(20-21) ZrMn6GaGe5 surface (P-6m2)
functional: r2SCAN
surface energy: 1.61 J/m^2

Fe13Ge2 (P-1), (012) surface
functional: PBEsol
surface energy: 2.53 J/m^2

(121) gamma-C2S surface (Pnma)
functional: r2SCAN
surface energy: 1.19 J/m^2

silicon dioxide (SiO2) (Cm), (110) surface plane
functional: r2SCAN
remark: may be polar
surface energy: 1.13 J/m^2
experiment: SiO2 (phase not stated): mean surface energy 0.3 J/m²

(101) NaYZn2F8 surface (I422)
functional: r2SCAN
remark: perhaps lowered by a distortion
surface energy: 0.52 J/m^2

(10-11) Li4SrP2 surface (R-3m)
functional: r2SCAN
surface energy: 0.61 J/m^2

(001) chalcopyrite ZnGeSb2 surface (I-42d)
functional: r²SCAN+rVV10
remark: may be polar
surface energy: 0.77 J/m^2

(22-1) monoclinic cobalt metagermanate surface
functional: r2SCAN
surface energy: 1.03 J/m^2

(101) BaAg2In5 surface (Immm)
functional: r2SCAN
surface energy: 0.58 J/m^2

(001) Hf2Zr3In3 surface (Immm)
functional: r2SCAN
surface energy: 1.26 J/m^2

AgGaTeSe (I212121), (110) surface
functional: r2SCAN
surface energy: 0.30 J/m^2

(112) Fe6GeB2 surface (Immm)
functional: r2SCAN
surface energy: 1.97 J/m^2